| formula | symmetry | case | functional | remark | result |
|---|---|---|---|---|---|
| Ag$_{2}$ZnGeTe$_{4}$ | I$\bar{4}$2m | neutral vacancy on the zinc sublattice (V$_{Zn}$), 32-site supercell | DFT-PBEsol | - | density of states within about 0.4 eV of the Fermi level 0.386 states/eV per atom |
| LaScHfPt2 | F222 | - | DFT-r2SCAN | - | bulk modulus 113 GPa |
| manganese aluminum | Pm$\bar{3}$m | aluminum-site mercury (Hg$_{Al}$), 1/16 substitution | DFT-PBEsol | - | lattice constant a 2.933 Å; mean distance from the doped site to its 8 nearest neighbours 2.609 Å; change in volume per atom 2.016 % |
| In$_{4}$AlN$_{3}$P$_{2}$ | R3m | (11$\bar{2}$0) surface, 5.5 Å thick | DFT-HSE06 | doubtful: it includes the strain energy of another functional's geometry | surface energy 0.60 J/m² |
| NiAuZn$_{3}$ | P2$_{1}$/m | (010) surface, 5.5 Å thick | DFT-r2SCAN | - | mean distance to the nearest neighbour 2.530 Å; distance between the film's outermost nuclei 3.731 Å; shortest distance between two atoms 2.440 Å |
| Ge$_{3}$Se$_{2}$O$_{4}$ | P1 | - | OFR2 | doubtful: the cell and its end members may not have kept one structure | energy of mixing from GeO2 and GeSe2 in the P3121 structure 61.06 meV/atom |
| Co$_{3}$PtNi$_{2}$ | I4$_{1}$/amd | (001) surface, 5.3 Å thick | SOGGA | doubtful: it includes the strain energy of another functional's geometry | surface energy 3.05 J/m² |
| LaPtIn3 | I4mm | Hg substituting for In (9-fold site), 1 in 15 | DFT-r2SCAN | - | lattice constant a 4.512 Å; lattice constant c 12.15 Å; mean distance from the doped site to its nearest neighbour 2.691 Å; change in volume per atom -0.298 % |
| In$_{3}$GaP$_{2}$Sb$_{2}$ | R3m | neutral vacancy on the indium sublattice (V$_{In}$) (next to 4 P), relative to the pure elements, supercell of 32 atoms | DFT-PBEsol | - | formation energy 3.40 eV |
| VTe$_{4}$ | - | 2D form | DFT (LDA) | doubtful: the moment doesn't fit the electron count, so bands are partly filled on this k-mesh | largest spin moment on one atom 1.747 μB |
| SrGa$_{5}$ | P6/mmm | (11$\bar{2}$0) surface, 4.6 Å thick | DFT-PBEsol | doubtful | density of states within about 0.2 eV of the Fermi level 0.418 states/eV per atom |
| SrCaCo$_{4}$Ga$_{4}$ | F222 | - | r²SCAN0 | doubtful | calculated band gap 0.98 eV |
| Zr$_{3}$RhGa$_{5}$ | P$\bar{6}$2m | (10$\bar{1}$0) surface, 11.4 Å thick | DFT-PBEsol | - | density of states within about 0.2 eV of the Fermi level 0.322 states/eV per atom |
| TaMoS$_{3}$Te | P2/m | 2D form, 1 monolayer | DFT-HSE06 | doubtful | work function 5.07 eV |
| Nb$_{2}$Mo$_{2}$CN$_{3}$ | P2/m | (110) surface, 7.6 Å thick | DFT-r2SCAN | - | work function 3.70 eV |
| Al2SSe2 | Imm2 | - | DFT (LDA) | - | calculated smallest direct gap 2.192 eV |
| Y$_{6}$PtIn$_{2}$ | P$\bar{6}$2m | indium-site lead (Pb$_{In}$), 1/6 substitution | mBEEF | - | density of states within about 0.4 eV of the Fermi level 1.247 states/eV per atom |
| Ge$_{4}$N$_{4}$SO | Cm | - | AK13 | - | mean electronic relative permittivity 4.142; long-wavelength refractive index (mean over directions) 2.035 |
| CaAuF$_{4}$ | I4/mcm | neutral calcium on the gold site (Ca$_{Au}$), relative to the pure elements, supercell of 24 atoms | DFT-PBEsol | - | formation energy -9.17 eV |
| Cu$_{3}$AgAl$_{3}$ | P1 | - | DFT-PBEsol | - | longitudinal speed of sound in a polycrystal 5.206 km/s; transverse speed of sound in a polycrystal 2.527 km/s; elastic Debye temperature 354.0 K |
| CsLiSeO4 | F-43m | - | DFT-r2SCAN | - | lattice constant a 8.136 Å |
| Ba$_{3}$ScNb$_{2}$O$_{9}$ | P$\bar{3}$m1 | barium-site lanthanum (La$_{Ba}$) (site 2 of 2), 1/6 substitution | DFT-PBEsol | - | substitution energy 0.21 eV |
| NbNi4 | Imma | (001) surface, 18.3 Å film | HSE12 | - | work function 4.40 eV |
| KInO$_{2}$ | R$\bar{3}$m | neutral vacancy on the potassium sublattice (V$_{K}$), 28-site supercell | DFT-HSE06 | - | calculated widest gap near the Fermi level 3.399 eV; calculated gap between filled and empty levels 0.000 eV; net spin moment of the cell 1 μB; largest spin moment on one atom 0.117 μB |